First-principles data

## NiCu2Be2 intermetallic [I4/mmm], (107) facet, non-spin-polarized
r2SCAN results
work function Φ: 4.9 eV

## TiRh2Cu intermetallic [P42/mmc], (112) facet
r2SCAN results
work function Φ: 4.8 eV

## Mn2Cu2Sn3 intermetallic [Pnma], (101) facet
r2SCAN results
work function Φ: 4.5 eV

## TaZn2Ga [P4/mmm], (221) surface
r2SCAN results
work function Φ: 4.4 eV

## Lu2Zr3C2O4 [P-3m1], (0001) facet
r2SCAN results
work function Φ: 3.6 eV

## ScMoGe [Pnma], (210) surface
r2SCAN results
work function Φ: 4.3 eV

## ScMo2N4 [Pnnm], (501) surface
r2SCAN results
work function Φ: 4.0 eV

## Hf3Re2N [P4132], (210) surface
r2SCAN results
work function Φ: 3.6 eV

## K2Ir3Ge3 [Cmcm], (010) surface
r2SCAN results
work function Φ: 2.0 eV

## zirconium tantalum nitride (Zr3TaN2) [Cmcm], (011) facet
r2SCAN results
work function Φ: 3.9 eV

## Rh2TiGe [I4/mmm], (112) surface
r2SCAN results
work function Φ: 4.3 eV

## HfZn2Al intermetallic [P4/mmm], (221) facet
r2SCAN results
work function Φ: 4.2 eV

## CaGdPt2 intermetallic [P4/mmm], (111) facet
r2SCAN results
work function Φ: 3.0 eV

## Cu6CdAl8ThO24 [Pm-3], (100) facet
r2SCAN results
work function Φ: 5.9 eV

## Heusler Co2FeGa, (110) facet
r2SCAN results
work function Φ: 4.7 eV

## Na14Li [I4/m], (110) surface
r2SCAN results
work function Φ: 2.6 eV

## Pd2HfGa [P63/mmc], (10-12) surface
PBEsol results
work function Φ: 4.2 eV

## NiIr [Pnma], (011) surface
r2SCAN results
work function Φ: 4.7 eV

## Ba13Au14Bi14 intermetallic [P-3], (01-11) facet
r2SCAN results
work function Φ: 3.8 eV

## scandium boride (ScB2) [I41/amd], (101) facet
r2SCAN results
work function Φ: 2.5 eV
lab value: ScB2 (P6/mmm): work function = 2.9 eV (298 K)

## thorium ruthenium boride (ThRu2B2) [Fddd], (111) facet
r2SCAN results
work function Φ: 3.1 eV

## Y2HfGeN2 [P63/mmc], (10-12) surface
r2SCAN results
work function Φ: 3.0 eV

## BaPtZn intermetallic [P4/nmm], (001) facet
r2SCAN results
work function Φ: 1.9 eV

## MgGaAl [Pnma], (112) surface
r2SCAN results
work function Φ: 4.1 eV